Task: estimate the optB88-vdW on rev-vdW-DF2 geometries result for an ordered monolayer of the thiol C12H23F3S (R-SH → RS* + H*, R = 12,12,12-trifluorododecyl, H* on a surface anion) on bare α-Al2O3(0001) (3.83 molecules per nm², 3 per cell) (remark: this kind of calculation missed its lab check; such changes were mostly too negative; includes a rearrangement of the surface; a surface atom has sunk, which raises the work function, and another form may be as low).
Answer: change in work function after coating, taken as the vacuum-level step with band bending neglected 3.37 eV

Task: estimate the BEEF-vdW on rev-vdW-DF2 geometries result for an ordered monolayer of the phosphonic acid C4H11O3P (R-PO(OH)2 → RPO3* + H2, R = butyl) on bare Cu(100) (5.26 molecules per nm², 2 per cell) (remark: this kind of calculation missed its lab check; such changes were mostly too negative).
Answer: work function shift ΔΦ on coating 0.62 eV

Q: What does rev-vdW-DF2 give for an ordered monolayer of the phosphonic acid C8H19O3P (R-PO(OH)2 → RPO3* + H2, R = octyl) on bare Mo(110) (4.09 molecules per nm², 2 per cell) (remark: this kind of calculation missed its lab check; such changes were mostly too negative)?
A: The work function shift ΔΦ on coating is -1.33 eV.

Task: estimate the r2SCAN+rVV10 on rev-vdW-DF2 geometries result for an ordered monolayer of the phosphonic acid C4H11O3P (R-PO(OH)2 → RPO3H* + H*, R = butyl, H* on a surface anion) on HfO2(-111) (monoclinic, clean surface) (surface density 2.29 molecules per nm², 1 in each cell) (remark: this kind of calculation missed its lab check; such changes were mostly too negative; protons moved, so the layer isn't quite the equation's product).
Answer: change in work function after coating, taken as the vacuum-level step with band bending neglected -1.32 eV

Task: estimate the rev-vdW-DF2 result for an ordered monolayer of the thiol C11H24OS (R-SH → RS* + H*, R = 11-hydroxyundecyl, H* on a surface anion) on pristine (101) face of TiO2 in the anatase structure (surface density 3.45 molecules per nm², 2 in each cell) (remark: this kind of calculation missed its lab check; such changes were mostly too negative; protons moved, so the layer isn't quite the equation's product).
Answer: change in work function after coating, taken as the vacuum-level step with band bending neglected -0.78 eV

Q: What does rev-vdW-DF2 give for an ordered monolayer of the thiol C7H8S (R-SH → RS* + H*, R = benzyl, H* on a surface anion) on bare Cu2O(111) (4.84 molecules per nm², 3 per cell) (remark: this kind of calculation missed its lab check; such changes were mostly too negative; a non-stoichiometric surface may be more stable; the molecules pull a cation off the surface, and may etch it)?
A: The change in work function after coating, taken as the vacuum-level step with band bending neglected is -1.53 eV.

Q: What does BEEF-vdW on rev-vdW-DF2 geometries give for an ordered monolayer of the sulfonic acid C18H38O3S (R-SO3H → RSO3* + ½ H2, R = octadecyl) on bare Ru(0001) (3.17 molecules per nm², 1 per cell) (remark: this kind of calculation missed its lab check; such changes were mostly too negative)?
A: The work function shift ΔΦ on coating is -2.27 eV.